Calculated properties

According to r2SCAN, RuMgB in No. 70 has an average QTAIM charge of Mg of 1.56 e, an average QTAIM charge of Ru of -0.92 e and an average QTAIM charge of B of -0.64 e. At the r²SCAN+rVV10 level, AuLaSrTe3 in No. 62 shows an average QTAIM charge of Sr of 1.49 e, an average QTAIM charge of La of 1.73 e, an average QTAIM charge of Au of -0.55 e and an average QTAIM charge of Te of -0.89 e. At the r2SCAN level, Au5Ag3 in No. 65 shows an average QTAIM charge of Ag of 0.25 e and an average QTAIM charge of Au of -0.15 e. At the r2SCAN level, YPd3Sb2 in C2/m shows an average QTAIM charge of Y of 1.77 e, an average QTAIM charge of Pd of -0.53 e and an average QTAIM charge of Sb of -0.09 e. At the r2SCAN level, PdPt3As in Cmcm shows an average QTAIM charge of Pd of 0.06 e, an average QTAIM charge of Pt of -0.19 e and an average QTAIM charge of As of 0.50 e. According to r2SCAN, Ir2La3 in No. 164 has an average QTAIM charge of La of 1.30 e and an average QTAIM charge of Ir of -1.95 e. At the r2SCAN level, Pt2ZrScSr in No. 119 shows an average QTAIM charge of Sr of 1.35 e, an average QTAIM charge of Sc of 1.50 e, an average QTAIM charge of Zr of 1.43 e and an average QTAIM charge of Pt of -2.14 e. At the r2SCAN level, La2RhAgGa in P21/m shows an average QTAIM charge of La of 1.33 e, an average QTAIM charge of Rh of -1.35 e, an average QTAIM charge of Ag of -1.08 e and an average QTAIM charge of Ga of -0.23 e. According to r2SCAN, ZnNiU in No. 189 has an average QTAIM charge of U of 1.14 e, an average QTAIM charge of Ni of -0.91 e and an average QTAIM charge of Zn of -0.23 e. At the r²SCAN+U+rVV10 level, FeHgCl2 in No. 12 shows an average QTAIM charge of Hg of 0.02 e, an average QTAIM charge of Fe of 1.35 e and an average QTAIM charge of Cl of -0.69 e. According to r2SCAN, LiGdYbS3 in C2/m has an average QTAIM charge of Li of 0.89 e, an average QTAIM charge of Gd of 1.86 e, an average QTAIM charge of Yb of 1.62 e and an average QTAIM charge of S of -1.45 e. According to r²SCAN+U+rVV10, FeNa4Cl6F in No. 216 has an average QTAIM charge of Na of 0.88 e, an average QTAIM charge of Fe of 1.73 e, an average QTAIM charge of Cl of -0.73 e and an average QTAIM charge of F of -0.89 e.